Calculated properties

According to r2SCAN+rVV10, calcium mercury bromide (Ca2HgBr6) [C2/m, #12] has a hole effective mass at 16 degrees from the crystallographic c direction of 1.1 m_e, an effective mass of holes at 16° to the bc-plane normal of 1.9 m_e and an effective mass of holes in the b direction of 2.0 m_e.
At the r2SCAN level, copper hafnium sulfide (Cu2HfS3) [C2/m, #12] shows an effective mass of holes in the b direction of 0.58 m_e and a hole effective mass along a direction 16° from [101] of 1.8 m_e.
According to r2SCAN+rVV10, C10H12Cl2N2Si [C2/c, #15] has a m*h (∥ [101]) of 8.7 m_e.
At the r2SCAN level, Sb2O(SO4)2 [P41212] shows an effective mass of holes in the a–b plane of 3.7 m_e and a mh* along c of 1.5 m_e.